First-principles data

C17F4 (space group P3m1) was studied in r2SCAN+rVV10, where its mean atomic volume equals 10.9 Å³ per atom.